Crystal & System & Theory & Remark & Spin-up minus spin-down s-electron count in the atomic PAW sphere [electrons] & p spin population ρ$_p$ inside the atom's PAW sphere [electrons] \\
\hline
amorphous InGaZnO4 (cooled at 270 K/ps) & O atom (neighbours Ga at 1.82 Å (which has 4 O), Zn at 1.92 Å (4 O), In at 2.06 Å (6 O); 2.37 Å from the defect) at interstitial H (charge 0; as H on metal; nearest metals Zn at 1.7 Å, Ga at 2.4 Å, Zn at 2.5 Å, Ga at 2.8 Å and In at 3.0 Å) & r2SCAN meta-GGA & a learned potential made the glass; the structure isn't a minimum in HSE06; this form is never the stable one in HSE06 & 0.004 & 0.136 \\